Calculated properties

Q: What does r2SCAN's bands fitted to HSE06's (with spin-orbit coupling) give for tetragonal AgAlBe2Te4 (I-42m)?
A: The SOC-included HSE06 gap of the input bands is 2.08 eV.

Q: What does DFT-r2SCAN give for Ti2NbHg (P4/mmm)?
A: The largest atomic magnetic moment is 0.85 μB, the volume magnetization μ0M is 0.00 T, the absolute spin polarisation at the Fermi level is 0.00 % and the energy by which FM order is favored over the best competing order is -18 meV per magnetic atom.